Relaxed structures from a DFT study of Ti substituting for Ni at the coincidence interface of NiAl(110) with two sheets of graphene

They can include metastable forms and reference structures, such as a clean host or a free molecule. Learned potentials proposed many of the starting structures, and made any amorphous part.

A periodic cell (Al54C80Ni54), relaxed in r2SCAN+rVV10 with the first 58 atoms held:
188
Lattice="8.5725 0 0 0 12.1234 0 -4.1205 0 20.717" pbc="T T T"
C -2.242 1.199 15.523
C -0.816 1.199 15.523
C 2.044 1.199 15.521
C 3.47 1.199 15.521
C -2.959 2.412 15.52
C -0.099 2.412 15.523
C 1.327 2.412 15.523
C 4.187 2.412 15.52
C -2.242 3.624 15.518
C -0.817 3.624 15.521
C 2.045 3.624 15.52
C 3.47 3.624 15.517
C -2.959 4.836 15.518
C -0.098 4.836 15.52
C 1.327 4.836 15.518
C 4.188 4.836 15.517
C -2.242 6.049 15.521
C -0.816 6.049 15.519
C 2.044 6.049 15.517
C 3.47 6.049 15.518
C -2.959 7.262 15.518
C -0.098 7.261 15.52
C 1.327 7.261 15.518
C 4.188 7.262 15.517
C -2.242 8.473 15.518
C -0.817 8.473 15.521
C 2.045 8.473 15.52
C 3.47 8.473 15.517
C -2.959 9.685 15.52
C -0.099 9.686 15.523
C 1.327 9.686 15.523
C 4.187 9.686 15.52
C -2.242 10.898 15.523
C -0.816 10.898 15.523
C 2.044 10.899 15.521
C 3.47 10.899 15.521
C -2.96 12.11 15.522
C -0.098 12.11 15.523
C 1.327 12.11 15.521
C 4.188 12.11 15.52
Al -2.02 2.006 19.077
Al 0.838 2.009 19.075
Al 3.696 2.007 19.075
Al -2.019 6.049 19.073
Al 0.839 6.049 19.079
Al 3.695 6.049 19.073
Al -2.02 10.091 19.077
Al 0.838 10.088 19.075
Al 3.696 10.09 19.075
Ni -3.449 4.03 19.255
Ni -0.593 4.028 19.253
Ni 2.267 4.027 19.254
Ni -3.449 8.068 19.255
Ni -0.593 8.07 19.253
Ni 2.267 8.07 19.254
Ni -3.45 12.11 19.255
Ni -0.588 12.11 19.254
Ni 2.263 12.11 19.255
Ni 0.672 2.007 0.474
Ni 3.53 2.007 0.474
Ni 6.387 2.007 0.474
Al 2.101 4.028 0.451
Al 4.958 4.028 0.45
Al 7.816 4.028 0.451
Ni 0.672 6.048 0.474
Ni 3.528 6.048 0.474
Ni 6.388 6.048 0.474
Al 2.101 8.069 0.451
Al 4.958 8.069 0.45
Al 7.816 8.069 0.451
Ni 0.672 10.09 0.474
Ni 3.53 10.089 0.474
Ni 6.387 10.089 0.474
Al 2.101 12.11 0.451
Al 4.958 12.11 0.452
Al 7.815 12.11 0.451
Al 2.1 2.007 2.485
Al 4.958 2.007 2.485
Al 7.815 2.007 2.485
Ni 0.672 4.027 2.467
Ni 3.529 4.028 2.467
Ni 6.387 4.028 2.466
Al 2.1 6.048 2.485
Al 4.958 6.048 2.485
Al 7.816 6.048 2.485
Ni 0.672 8.069 2.467
Ni 3.529 8.069 2.467
Ni 6.387 8.069 2.467
Al 2.1 10.089 2.485
Al 4.958 10.089 2.485
Al 7.815 10.089 2.485
Ni 0.672 12.11 2.467
Ni 3.529 12.11 2.467
Ni 6.387 12.11 2.467
Ni 0.672 2.007 4.515
Ni 3.529 2.007 4.515
Ni 6.387 2.007 4.515
Al -0.757 4.027 4.497
Al 2.1 4.028 4.497
Al 4.958 4.027 4.497
Ni 0.672 6.048 4.515
Ni 3.529 6.048 4.515
Ni 6.387 6.048 4.514
Al -0.757 8.069 4.497
Al 2.1 8.069 4.497
Al 4.958 8.069 4.497
Ni 0.672 10.089 4.515
Ni 3.529 10.089 4.515
Ni 6.387 10.089 4.516
Al -0.757 12.11 4.497
Al 2.1 12.11 4.497
Al 4.958 12.11 4.497
Al -0.756 2.007 6.531
Al 2.1 2.007 6.53
Al 4.958 2.007 6.531
Ni 0.671 4.027 6.508
Ni 3.53 4.027 6.508
Ni 6.387 4.027 6.508
Al -0.757 6.048 6.53
Al 2.1 6.048 6.532
Al 4.958 6.048 6.53
Ni 0.671 8.068 6.508
Ni 3.53 8.068 6.508
Ni 6.387 8.069 6.508
Al -0.757 10.089 6.531
Al 2.1 10.089 6.53
Al 4.958 10.089 6.531
Ni 0.672 12.11 6.508
Ni 3.529 12.11 6.509
Ni 6.387 12.11 6.508
Ni 0.674 2.006 8.445
Ni 3.528 2.006 8.444
Ni 6.387 2.008 8.444
Ni 0.668 6.048 8.445
Ni 3.532 6.048 8.444
Ni 6.387 6.048 8.442
Ni 0.674 10.09 8.445
Ni 3.528 10.09 8.444
Ni 6.386 10.088 8.444
Al -0.757 4.026 8.626
Al 2.101 4.029 8.622
Al 4.958 4.027 8.626
Al -0.757 8.07 8.626
Al 2.101 8.067 8.621
Al 4.958 8.069 8.626
Al -0.758 12.11 8.622
Al 2.1 12.11 8.627
Al 4.959 12.11 8.624
C -0.872 1.195 12.183
C 0.552 1.195 12.18
C 3.415 1.196 12.181
C 4.839 1.195 12.183
C -1.591 2.407 12.182
C 1.272 2.407 12.181
C 2.695 2.407 12.181
C 5.558 2.407 12.183
C -0.872 3.62 12.18
C 0.553 3.62 12.18
C 3.414 3.62 12.181
C 4.839 3.62 12.18
C -1.59 4.833 12.181
C 1.271 4.832 12.179
C 2.696 4.832 12.178
C 5.558 4.832 12.182
C -0.871 6.044 12.182
C 0.552 6.044 12.178
C 3.415 6.044 12.178
C 4.838 6.044 12.182
C -1.59 7.256 12.181
C 1.271 7.257 12.178
C 2.696 7.257 12.178
C 5.557 7.256 12.181
C -0.872 8.469 12.179
C 0.553 8.469 12.18
C 3.414 8.469 12.18
C 4.839 8.469 12.179
C -1.591 9.682 12.181
C 1.272 9.681 12.18
C 2.696 9.681 12.181
C 5.558 9.682 12.182
C -0.872 10.893 12.183
C 0.552 10.893 12.18
C 3.415 10.893 12.181
C 4.839 10.893 12.182
C -1.59 12.106 12.183
C 1.271 12.106 12.179
C 2.696 12.106 12.178
C 5.557 12.106 12.183

A periodic cell (Al54C80Ni53Ti, net moment 1.3 μB), relaxed in r2SCAN+rVV10 with the first 58 atoms held:
188
Lattice="8.5725 0 0 0 12.1234 0 -4.1205 0 20.717" pbc="T T T"
C -2.242 1.199 15.523
C -0.816 1.199 15.523
C 2.044 1.199 15.521
C 3.47 1.199 15.521
C -2.959 2.412 15.52
C -0.099 2.412 15.523
C 1.327 2.412 15.523
C 4.187 2.412 15.52
C -2.242 3.624 15.518
C -0.817 3.624 15.521
C 2.045 3.624 15.52
C 3.47 3.624 15.517
C -2.959 4.836 15.518
C -0.098 4.836 15.52
C 1.327 4.836 15.518
C 4.188 4.836 15.517
C -2.242 6.049 15.521
C -0.816 6.049 15.519
C 2.044 6.049 15.517
C 3.47 6.049 15.518
C -2.959 7.262 15.518
C -0.098 7.261 15.52
C 1.327 7.261 15.518
C 4.188 7.262 15.517
C -2.242 8.473 15.518
C -0.817 8.473 15.521
C 2.045 8.473 15.52
C 3.47 8.473 15.517
C -2.959 9.685 15.52
C -0.099 9.686 15.523
C 1.327 9.686 15.523
C 4.187 9.686 15.52
C -2.242 10.898 15.523
C -0.816 10.898 15.523
C 2.044 10.899 15.521
C 3.47 10.899 15.521
C -2.96 12.11 15.522
C -0.098 12.11 15.523
C 1.327 12.11 15.521
C 4.188 12.11 15.52
Al -2.02 2.006 19.077
Al 0.838 2.009 19.075
Al 3.696 2.007 19.075
Al -2.019 6.049 19.073
Al 0.839 6.049 19.079
Al 3.695 6.049 19.073
Al -2.02 10.091 19.077
Al 0.838 10.088 19.075
Al 3.696 10.09 19.075
Ni -3.449 4.03 19.255
Ni -0.593 4.028 19.253
Ni 2.267 4.027 19.254
Ni -3.449 8.068 19.255
Ni -0.593 8.07 19.253
Ni 2.267 8.07 19.254
Ni -3.45 12.11 19.255
Ni -0.588 12.11 19.254
Ni 2.263 12.11 19.255
Al 2.101 12.11 0.448
Al 4.957 12.11 0.449
Al 7.815 12.11 0.448
Ni 0.672 2.007 0.471
Ni 3.528 2.007 0.471
Ni 6.386 2.007 0.473
Al 2.1 4.032 0.459
Al 4.957 4.032 0.458
Al 7.815 4.032 0.459
Ni 0.671 6.049 0.501
Ni 3.529 6.049 0.501
Ni 6.387 6.049 0.499
Al 2.1 8.065 0.459
Al 4.957 8.065 0.458
Al 7.816 8.066 0.459
Ni 0.672 10.09 0.471
Ni 3.528 10.09 0.471
Ni 6.386 10.091 0.473
Al 2.1 2.013 2.481
Al 4.955 2.011 2.479
Al 7.817 2.011 2.478
Ni 0.67 4.033 2.483
Ni 3.529 4.033 2.484
Ni 6.386 4.027 2.482
Al 2.1 6.049 2.531
Al 4.962 6.049 2.529
Al 7.811 6.049 2.529
Ni 0.67 8.065 2.484
Ni 3.529 8.065 2.483
Ni 6.386 8.07 2.482
Al 2.1 10.084 2.481
Al 4.955 10.087 2.478
Al 7.817 10.087 2.478
Ni 0.673 12.11 2.459
Ni 3.527 12.111 2.459
Ni 6.386 12.111 2.465
Ni 0.669 2.007 4.501
Ni 3.53 2.007 4.502
Ni 6.386 1.999 4.494
Al -0.759 4.032 4.518
Al 2.099 4.037 4.52
Al 4.958 4.032 4.518
Al -0.76 8.066 4.518
Al 2.099 8.061 4.52
Al 4.958 8.066 4.518
Ni 0.669 10.091 4.502
Ni 3.53 10.091 4.501
Ni 6.386 10.099 4.494
Al -0.754 12.111 4.487
Al 2.099 12.111 4.484
Al 4.953 12.111 4.487
Ni 0.655 6.049 4.594
Ni 3.544 6.049 4.594
Ni 6.386 6.049 4.614
Al -0.757 2.003 6.52
Al 2.099 2.017 6.508
Al 4.956 2.003 6.52
Ni 0.659 4.042 6.533
Ni 3.539 4.043 6.534
Ni 6.386 4.018 6.515
Ni 0.659 8.055 6.534
Ni 3.539 8.056 6.533
Ni 6.385 8.08 6.516
Al -0.757 10.095 6.52
Al 2.099 10.081 6.508
Al 4.955 10.095 6.52
Ni 0.678 12.111 6.492
Ni 3.52 12.111 6.492
Ni 6.386 12.111 6.482
Al 2.099 6.049 6.609
Al -0.8 6.049 6.69
Al 4.998 6.049 6.69
Ni 0.692 1.987 8.425
Ni 3.506 1.986 8.425
Ni 6.386 1.988 8.434
Ni 0.692 10.111 8.425
Ni 3.506 10.111 8.425
Ni 6.386 10.109 8.434
Al -0.738 3.967 8.623
Al 2.098 4.012 8.638
Al 4.935 3.966 8.622
Ni 0.666 6.05 8.57
Ni 3.533 6.048 8.57
Al -0.738 8.131 8.623
Al 2.099 8.086 8.637
Al 4.934 8.133 8.622
Al -0.758 12.111 8.607
Al 2.099 12.111 8.625
Al 4.956 12.111 8.606
Ti 6.38 6.049 9.819
C -0.758 6.046 11.947
C 4.941 6.046 11.947
C -1.479 4.826 11.952
C 1.38 4.832 12.043
C 2.802 4.832 12.042
C 5.662 4.826 11.954
C 0.669 6.046 11.996
C 3.513 6.046 11.995
C -1.479 7.266 11.953
C 1.38 7.26 12.043
C 2.802 7.26 12.042
C 5.662 7.266 11.955
C -1.481 2.406 12.129
C 5.664 2.406 12.129
C -0.759 3.61 12.052
C 0.661 3.617 12.087
C 3.521 3.617 12.088
C 4.942 3.611 12.053
C -0.759 8.482 12.052
C 0.661 8.475 12.088
C 3.521 8.475 12.088
C 4.942 8.481 12.053
C -1.481 9.686 12.129
C 5.664 9.686 12.129
C -0.764 1.196 12.19
C 0.661 1.197 12.194
C 3.521 1.197 12.194
C 4.946 1.196 12.19
C 1.379 2.407 12.157
C 2.804 2.407 12.157
C 1.379 9.685 12.158
C 2.804 9.685 12.157
C -0.764 10.896 12.19
C 0.661 10.895 12.193
C 3.522 10.895 12.194
C 4.946 10.896 12.19
C -1.483 12.108 12.207
C 1.379 12.107 12.209
C 2.803 12.108 12.208
C 5.665 12.107 12.207

A periodic cell (Al54C80Ni53Ti, net moment 1.3 μB), relaxed in r2SCAN+rVV10 with the first 58 atoms held:
188
Lattice="8.5725 0 0 0 12.1234 0 -4.1205 0 20.717" pbc="T T T"
C -2.242 1.199 15.523
C -0.816 1.199 15.523
C 2.044 1.199 15.521
C 3.47 1.199 15.521
C -2.959 2.412 15.52
C -0.099 2.412 15.523
C 1.327 2.412 15.523
C 4.187 2.412 15.52
C -2.242 3.624 15.518
C -0.817 3.624 15.521
C 2.045 3.624 15.52
C 3.47 3.624 15.517
C -2.959 4.836 15.518
C -0.098 4.836 15.52
C 1.327 4.836 15.518
C 4.188 4.836 15.517
C -2.242 6.049 15.521
C -0.816 6.049 15.519
C 2.044 6.049 15.517
C 3.47 6.049 15.518
C -2.959 7.262 15.518
C -0.098 7.261 15.52
C 1.327 7.261 15.518
C 4.188 7.262 15.517
C -2.242 8.473 15.518
C -0.817 8.473 15.521
C 2.045 8.473 15.52
C 3.47 8.473 15.517
C -2.959 9.685 15.52
C -0.099 9.686 15.523
C 1.327 9.686 15.523
C 4.187 9.686 15.52
C -2.242 10.898 15.523
C -0.816 10.898 15.523
C 2.044 10.899 15.521
C 3.47 10.899 15.521
C -2.96 12.11 15.522
C -0.098 12.11 15.523
C 1.327 12.11 15.521
C 4.188 12.11 15.52
Al -2.02 2.006 19.077
Al 0.838 2.009 19.075
Al 3.696 2.007 19.075
Al -2.019 6.049 19.073
Al 0.839 6.049 19.079
Al 3.695 6.049 19.073
Al -2.02 10.091 19.077
Al 0.838 10.088 19.075
Al 3.696 10.09 19.075
Ni -3.449 4.03 19.255
Ni -0.593 4.028 19.253
Ni 2.267 4.027 19.254
Ni -3.449 8.068 19.255
Ni -0.593 8.07 19.253
Ni 2.267 8.07 19.254
Ni -3.45 12.11 19.255
Ni -0.588 12.11 19.254
Ni 2.263 12.11 19.255
Al 2.1 12.11 0.444
Al 4.959 12.11 0.446
Al 7.815 12.11 0.447
Ni 0.671 2.007 0.469
Ni 3.53 2.006 0.47
Ni 6.387 2.008 0.469
Al 2.101 4.031 0.456
Al 4.957 4.032 0.455
Al 7.815 4.032 0.457
Ni 0.673 6.049 0.496
Ni 3.529 6.049 0.495
Ni 6.386 6.048 0.496
Al 2.101 8.066 0.456
Al 4.957 8.066 0.455
Al 7.815 8.065 0.457
Ni 0.671 10.09 0.469
Ni 3.529 10.091 0.47
Ni 6.387 10.089 0.469
Al 2.1 2.01 2.476
Al 4.958 2.01 2.476
Al 7.815 2.012 2.476
Ni 0.676 4.032 2.478
Ni 3.529 4.027 2.478
Ni 6.382 4.032 2.477
Al 2.105 6.048 2.521
Al 4.953 6.048 2.521
Al 7.815 6.048 2.521
Ni 0.676 8.065 2.478
Ni 3.529 8.07 2.478
Ni 6.382 8.065 2.478
Al 2.1 10.087 2.475
Al 4.958 10.086 2.476
Al 7.815 10.084 2.476
Ni 0.673 12.11 2.455
Ni 3.529 12.11 2.453
Ni 6.386 12.11 2.456
Ni 0.676 2.006 4.492
Ni 3.529 2.003 4.494
Ni 6.381 2.005 4.493
Al -0.758 4.035 4.5
Al 2.107 4.032 4.518
Al 4.951 4.031 4.518
Al -0.758 8.061 4.5
Al 2.106 8.065 4.518
Al 4.951 8.065 4.518
Ni 0.676 10.091 4.492
Ni 3.529 10.093 4.494
Ni 6.382 10.091 4.493
Al -0.757 12.11 4.476
Al 2.101 12.11 4.482
Al 4.957 12.11 4.483
Ni 0.69 6.048 4.578
Ni 3.529 6.048 4.599
Ni 6.367 6.048 4.578
Al -0.756 2.01 6.492
Al 2.098 2.001 6.512
Al 4.96 2.001 6.513
Ni 0.664 4.035 6.51
Ni 3.529 4.03 6.544
Ni 6.393 4.035 6.51
Ni 0.664 8.061 6.51
Ni 3.529 8.066 6.544
Ni 6.393 8.06 6.511
Al -0.757 10.087 6.493
Al 2.097 10.095 6.512
Al 4.96 10.095 6.513
Ni 0.666 12.11 6.486
Ni 3.528 12.11 6.487
Ni 6.393 12.11 6.486
Al -0.757 6.048 6.583
Al 2.134 6.048 6.669
Al 4.92 6.048 6.668
Ni 0.638 1.973 8.416
Ni 3.526 1.986 8.432
Ni 6.423 1.975 8.414
Ni 0.638 10.123 8.416
Ni 3.526 10.11 8.432
Ni 6.422 10.121 8.415
Ni 0.671 6.048 8.539
Ni 6.381 6.048 8.531
Al 2.039 3.935 8.589
Al 5.019 3.93 8.594
Al -0.758 4.01 8.634
Al -0.758 8.086 8.634
Al 2.038 8.161 8.59
Al 5.019 8.166 8.593
Al -0.758 12.11 8.623
Al 2.099 12.11 8.604
Al 4.961 12.11 8.601
Ti 3.53 6.048 9.46
C 2.775 4.84 12.033
C 3.498 6.061 11.995
C 4.93 6.061 12.036
C 2.775 7.281 12.035
C 0.635 3.634 12.14
C 3.499 3.629 12.111
C 4.924 3.632 12.134
C -1.507 4.846 12.127
C 1.348 4.846 12.087
C 5.644 4.843 12.098
C -0.79 6.06 12.118
C 0.631 6.061 12.097
C -1.507 7.274 12.128
C 1.348 7.275 12.089
C 5.644 7.277 12.098
C 0.635 8.487 12.142
C 3.498 8.492 12.114
C 4.924 8.489 12.135
C -0.788 1.211 12.198
C 0.637 1.211 12.191
C 3.499 1.21 12.193
C 4.922 1.21 12.198
C -1.507 2.422 12.182
C 1.355 2.422 12.163
C 2.78 2.421 12.162
C 5.641 2.422 12.18
C -0.79 3.634 12.154
C -0.79 8.487 12.155
C -1.507 9.699 12.183
C 1.355 9.699 12.164
C 2.78 9.7 12.164
C 5.641 9.699 12.181
C -0.788 10.91 12.198
C 0.637 10.91 12.192
C 3.499 10.911 12.194
C 4.922 10.911 12.198
C -1.506 12.122 12.204
C 1.355 12.122 12.198
C 2.78 12.122 12.199
C 5.641 12.122 12.206

A periodic cell (Al54C80Ni53Ti, net moment 1.3 μB), relaxed in r2SCAN+rVV10 with the first 58 atoms held:
188
Lattice="8.5725 0 0 0 12.1234 0 -4.1205 0 20.717" pbc="T T T"
C -2.242 1.199 15.523
C -0.816 1.199 15.523
C 2.044 1.199 15.521
C 3.47 1.199 15.521
C -2.959 2.412 15.52
C -0.099 2.412 15.523
C 1.327 2.412 15.523
C 4.187 2.412 15.52
C -2.242 3.624 15.518
C -0.817 3.624 15.521
C 2.045 3.624 15.52
C 3.47 3.624 15.517
C -2.959 4.836 15.518
C -0.098 4.836 15.52
C 1.327 4.836 15.518
C 4.188 4.836 15.517
C -2.242 6.049 15.521
C -0.816 6.049 15.519
C 2.044 6.049 15.517
C 3.47 6.049 15.518
C -2.959 7.262 15.518
C -0.098 7.261 15.52
C 1.327 7.261 15.518
C 4.188 7.262 15.517
C -2.242 8.473 15.518
C -0.817 8.473 15.521
C 2.045 8.473 15.52
C 3.47 8.473 15.517
C -2.959 9.685 15.52
C -0.099 9.686 15.523
C 1.327 9.686 15.523
C 4.187 9.686 15.52
C -2.242 10.898 15.523
C -0.816 10.898 15.523
C 2.044 10.899 15.521
C 3.47 10.899 15.521
C -2.96 12.11 15.522
C -0.098 12.11 15.523
C 1.327 12.11 15.521
C 4.188 12.11 15.52
Al -2.02 2.006 19.077
Al 0.838 2.009 19.075
Al 3.696 2.007 19.075
Al -2.019 6.049 19.073
Al 0.839 6.049 19.079
Al 3.695 6.049 19.073
Al -2.02 10.091 19.077
Al 0.838 10.088 19.075
Al 3.696 10.09 19.075
Ni -3.449 4.03 19.255
Ni -0.593 4.028 19.253
Ni 2.267 4.027 19.254
Ni -3.449 8.068 19.255
Ni -0.593 8.07 19.253
Ni 2.267 8.07 19.254
Ni -3.45 12.11 19.255
Ni -0.588 12.11 19.254
Ni 2.263 12.11 19.255
Al 2.103 12.11 0.444
Al 4.958 12.11 0.448
Al 7.814 12.11 0.444
Ni 0.672 2.006 0.47
Ni 3.531 2.008 0.469
Ni 6.387 2.008 0.469
Al 2.101 4.031 0.455
Al 4.958 4.032 0.456
Al 7.816 4.031 0.456
Ni 0.672 6.049 0.495
Ni 3.528 6.048 0.496
Ni 6.389 6.049 0.495
Al 2.101 8.066 0.456
Al 4.958 8.065 0.457
Al 7.816 8.066 0.456
Ni 0.672 10.091 0.47
Ni 3.53 10.089 0.47
Ni 6.387 10.089 0.469
Al 2.101 2.01 2.475
Al 4.959 2.013 2.475
Al 7.817 2.01 2.476
Ni 0.673 4.027 2.477
Ni 3.526 4.032 2.477
Ni 6.392 4.032 2.477
Al 2.096 6.048 2.521
Al 4.959 6.049 2.52
Al 7.822 6.049 2.521
Ni 0.673 8.07 2.477
Ni 3.526 8.065 2.478
Ni 6.393 8.065 2.477
Al 2.101 10.087 2.476
Al 4.959 10.085 2.476
Al 7.817 10.087 2.476
Ni 0.673 12.11 2.452
Ni 3.529 12.11 2.455
Ni 6.389 12.11 2.455
Ni 0.673 2.004 4.495
Ni 3.525 2.006 4.492
Ni 6.393 2.006 4.493
Al -0.749 4.032 4.518
Al 2.096 4.032 4.518
Al 4.96 4.036 4.499
Al -0.749 8.065 4.518
Al 2.095 8.065 4.518
Al 4.96 8.061 4.499
Ni 0.673 10.093 4.495
Ni 3.526 10.091 4.492
Ni 6.393 10.092 4.492
Al -0.755 12.11 4.483
Al 2.101 12.11 4.482
Al 4.959 12.11 4.476
Ni 0.673 6.048 4.598
Ni 3.512 6.048 4.577
Ni 6.407 6.049 4.578
Al -0.758 2.001 6.513
Al 2.105 2.002 6.512
Al 4.959 2.01 6.492
Ni 0.673 4.03 6.546
Ni 3.54 4.035 6.509
Ni 6.381 4.036 6.51
Ni 0.673 8.067 6.546
Ni 3.54 8.062 6.509
Ni 6.381 8.062 6.51
Al -0.758 10.096 6.513
Al 2.105 10.095 6.512
Al 4.959 10.087 6.492
Ni 0.674 12.11 6.487
Ni 3.536 12.11 6.486
Ni 6.382 12.11 6.485
Al 4.96 6.048 6.583
Al -0.718 6.049 6.666
Al 2.068 6.048 6.667
Ni 0.676 1.986 8.432
Ni 3.566 1.973 8.415
Ni 6.352 1.975 8.414
Ni 0.676 10.111 8.432
Ni 3.565 10.124 8.415
Ni 6.352 10.121 8.414
Ni 3.529 6.049 8.538
Ni 6.396 6.048 8.531
Al -0.818 3.929 8.593
Al 2.167 3.932 8.589
Al 4.96 4.011 8.634
Al 4.961 8.086 8.634
Al -0.818 8.168 8.594
Al 2.166 8.164 8.588
Al -0.758 12.11 8.6
Al 2.104 12.11 8.604
Al 4.962 12.11 8.624
Ti 0.676 6.048 9.44
C 1.321 4.842 12.033
C -0.835 6.063 12.042
C 0.597 6.063 11.99
C 1.321 7.284 12.034
C -0.828 3.635 12.134
C 0.598 3.632 12.111
C 3.461 3.636 12.14
C -1.548 4.847 12.102
C 2.748 4.848 12.087
C 5.603 4.849 12.13
C 3.464 6.063 12.098
C 4.886 6.063 12.12
C -1.548 7.279 12.103
C 2.748 7.278 12.087
C 5.602 7.277 12.131
C -0.828 8.491 12.135
C 0.598 8.494 12.112
C 3.461 8.489 12.141
C -1.544 0.001 12.204
C 1.316 0.001 12.198
C 2.742 0.001 12.196
C 5.603 0.001 12.202
C -0.826 1.213 12.197
C 0.598 1.212 12.192
C 3.46 1.213 12.19
C 4.885 1.213 12.196
C -1.545 2.424 12.178
C 1.317 2.423 12.162
C 2.741 2.425 12.162
C 5.603 2.424 12.182
C 4.886 3.636 12.154
C 4.886 8.489 12.155
C -1.545 9.701 12.179
C 1.317 9.702 12.162
C 2.741 9.701 12.162
C 5.603 9.701 12.183
C -0.826 10.913 12.197
C 0.598 10.913 12.192
C 3.46 10.912 12.19
C 4.885 10.912 12.196

A slab (Al54C80Ni53Ti), relaxed in r2SCAN+rVV10 with the first 58 atoms held:
188
Lattice="8.5725 0 0 0 12.1234 0 0 0 30.2" pbc="T T F"
C 2.044 1.199 9.864
C 3.47 1.199 9.864
C 6.331 1.199 9.865
C 7.757 1.199 9.866
C 1.327 2.412 9.865
C 4.187 2.412 9.863
C 5.614 2.412 9.862
C 8.474 2.412 9.865
C 2.045 3.624 9.863
C 3.47 3.624 9.86
C 6.331 3.624 9.861
C 7.756 3.624 9.864
C 1.327 4.836 9.861
C 4.188 4.836 9.86
C 5.614 4.836 9.861
C 8.475 4.836 9.862
C 2.044 6.049 9.86
C 3.47 6.049 9.861
C 6.331 6.049 9.863
C 7.757 6.049 9.862
C 1.327 7.261 9.861
C 4.188 7.262 9.86
C 5.614 7.262 9.861
C 8.475 7.261 9.862
C 2.045 8.473 9.863
C 3.47 8.473 9.86
C 6.331 8.473 9.861
C 7.756 8.473 9.864
C 1.327 9.686 9.865
C 4.187 9.686 9.863
C 5.614 9.685 9.862
C 8.474 9.686 9.865
C 2.044 10.899 9.864
C 3.47 10.899 9.864
C 6.331 10.898 9.865
C 7.757 10.898 9.866
C 1.327 12.11 9.864
C 4.188 12.11 9.863
C 5.613 12.11 9.865
C 8.475 12.11 9.866
Al 0.838 2.009 13.417
Al 3.696 2.007 13.418
Al 6.553 2.006 13.42
Al 0.839 6.049 13.422
Al 3.695 6.049 13.416
Al 6.554 6.049 13.416
Al 0.838 10.088 13.417
Al 3.696 10.09 13.418
Al 6.553 10.091 13.42
Ni 2.267 4.027 13.597
Ni 5.124 4.03 13.598
Ni 7.98 4.028 13.596
Ni 2.267 8.07 13.597
Ni 5.124 8.068 13.598
Ni 7.98 8.07 13.596
Ni 2.263 12.11 13.598
Ni 5.123 12.11 13.597
Ni 7.985 12.11 13.596
C 0.62 1.201 6.491
C 3.481 1.201 6.491
C 4.906 1.201 6.491
C 7.767 1.201 6.492
C 1.338 2.414 6.491
C 2.763 2.413 6.491
C 5.624 2.414 6.491
C 7.049 2.413 6.491
C 0.62 3.626 6.49
C 3.481 3.626 6.49
C 4.906 3.626 6.49
C 7.767 3.626 6.49
C 1.338 4.838 6.489
C 2.763 4.838 6.489
C 5.624 4.838 6.489
C 7.049 4.838 6.489
C 0.62 6.05 6.489
C 3.481 6.051 6.489
C 4.906 6.05 6.489
C 7.767 6.051 6.489
C 1.338 7.263 6.489
C 2.763 7.263 6.489
C 5.624 7.263 6.489
C 7.049 7.263 6.489
C 0.62 8.475 6.49
C 3.481 8.475 6.49
C 4.906 8.475 6.49
C 7.767 8.475 6.49
C 1.338 9.688 6.491
C 2.763 9.687 6.491
C 5.624 9.688 6.491
C 7.049 9.687 6.491
C 0.62 10.9 6.492
C 3.481 10.9 6.492
C 4.906 10.9 6.492
C 7.767 10.9 6.492
C 1.338 12.112 6.492
C 2.763 12.112 6.492
C 5.624 12.112 6.492
C 7.049 12.112 6.492
Ni 2.266 2.01 15.527
Ni 5.122 2.007 15.529
Ni 7.983 2.007 15.529
Al 0.837 4.031 15.512
Al 3.695 4.03 15.513
Al 6.553 4.029 15.515
Ni 2.267 6.049 15.545
Ni 5.126 6.049 15.541
Ni 7.979 6.049 15.541
Al 0.837 8.067 15.512
Al 3.695 8.067 15.513
Al 6.553 8.069 15.515
Ni 2.266 10.088 15.527
Ni 5.123 10.091 15.529
Ni 7.983 10.09 15.53
Al 0.839 12.11 15.507
Al 3.693 12.111 15.506
Al 6.553 12.111 15.506
Al 0.842 2.011 17.536
Al 3.69 2.011 17.537
Al 6.553 2.01 17.534
Ni 2.266 4.032 17.529
Ni 5.12 4.028 17.531
Ni 7.985 4.029 17.53
Ni 2.266 8.067 17.529
Ni 5.12 8.07 17.531
Ni 7.985 8.07 17.531
Al 0.842 10.087 17.537
Al 3.69 10.087 17.536
Al 6.553 10.089 17.534
Ni 2.266 12.111 17.517
Ni 5.118 12.111 17.512
Ni 7.987 12.111 17.512
Al 0.834 6.049 17.559
Al 3.699 6.049 17.559
Al 6.552 6.049 17.561
Ni 5.117 2.004 19.548
Ni 7.989 2.003 19.548
Ni 5.116 10.095 19.548
Ni 7.988 10.095 19.548
Al 0.843 12.111 19.544
Al 3.69 12.111 19.544
Al 6.552 12.111 19.526
Ni 2.266 2.02 19.569
Al 0.842 4.033 19.571
Al 3.69 4.033 19.571
Al 6.553 4.032 19.552
Ni 2.266 6.049 19.582
Ni 5.121 6.05 19.608
Ni 7.984 6.049 19.608
Al 0.843 8.066 19.571
Al 3.69 8.066 19.571
Al 6.553 8.067 19.552
Ni 2.267 10.079 19.57
Al 6.552 2.009 21.534
Al 6.553 10.091 21.534
Ni 5.132 12.112 21.538
Ni 7.973 12.112 21.538
Al 0.835 2.006 21.574
Al 3.698 2.006 21.574
Ni 2.265 4.039 21.625
Ni 5.139 4.03 21.566
Ni 7.967 4.03 21.566
Al 0.85 6.05 21.621
Al 3.683 6.05 21.621
Al 6.553 6.05 21.644
Ni 2.267 8.061 21.627
Ni 5.138 8.07 21.566
Ni 7.967 8.07 21.566
Al 0.835 10.094 21.574
Al 3.698 10.094 21.575
Ni 2.266 12.112 21.552
Ni 2.267 1.98 23.494
Ni 5.179 1.969 23.459
Ni 7.925 1.97 23.459
Ni 2.265 10.121 23.494
Ni 5.18 10.131 23.459
Ni 7.926 10.133 23.459
Ni 5.053 6.05 23.567
Ni 8.053 6.051 23.567
Al 0.753 3.894 23.705
Al 3.78 3.894 23.701
Al 6.553 4.035 23.69
Al 6.552 8.066 23.689
Al 0.751 8.207 23.701
Al 3.781 8.207 23.705
Al 0.828 12.113 23.66
Al 3.705 12.112 23.661
Al 6.552 12.112 23.702
Ti 2.265 6.051 23.995
